Simulation summary

compound	space group	system	theory	remark	result
Br₂CaCl₂InTl	Cm	-	PET-OMAD-S (machine-learned potential)	-	E_form -1.46 eV per atom
CuLa₂Zn	R3m	-	HSE06+D3(BJ)	doubtful: it relaxed to a cell whose proportions differ from the given one's by over 8%	mean density of states in a window of roughly ±0.2 eV centred on E_F 0.754 states/eV per atom; average v_F 3.756 10⁵ m/s
PPdTi	P6̄2m	on the lattice of ScPdP	optB86b-vdW	-	mean density of states in a window of roughly ±0.2 eV centred on E_F 0.966 states/eV per atom
Nb₂Pd	Fmmm	-	rev-vdW-DF2	-	mean density of states in a window of roughly ±0.2 eV centred on E_F 0.713 states/eV per atom; average v_F 5.071 10⁵ m/s
In2SnS	I-42d	-1.5% biaxial strain in the (001) plane	GGA-PBEsol	-	lowest optical phonon frequency at Γ (imaginary shown as negative) 35.47 cm-1
Mg₂O₃Zn	Immm	-	rigid-ion Morse (force field)	-	mean atomic volume 9.4 A^3/atom
BaCuBSe3	C2/m	at 4 GPa	GGA-PBEsol	-	calculated E_g^dir 0.409 eV
FLaO₃Te	P1̄	+1% uniaxial strain along [100]	PET-OMat-S (machine-learned potential)	-	mean atomic volume 20.8 A^3/atom
MgZn3S2Se2	Fmm2	-	DFT-LDA	-	E_form -0.91 eV per atom
Br₆CdCsIn	P312	-	MACE-MPA-0 (machine-learned potential)	-	elastic modulus C44 4.32 GPa; ν_VRH 0.314; longitudinal sound speed in the polycrystalline material 2.287 km s⁻¹; polycrystalline shear wave velocity 1.191 km s⁻¹; Θ_D (elastic) 114.3 K
Al₂O₉Sr₃Ti	P3̄m1	+1% biaxial strain in the (0001) plane	r2SCAN meta-GGA	-	lattice parameter a 5.473 Å; unit-cell edge length c 6.607 Å; ρ 4.928 g cm⁻³; mean distance to the closest neighbouring atom 2.072 Å; shortest center-to-vertex distance in the Al coordination polyhedron 1.907 Å; distance from aluminum to the furthest atom in its first coordination sphere 1.914 Å
Au₂CsK₂P₂Rb	Pm	-	GGA-PBEsol	-	effective mass of electrons 0.40 m_e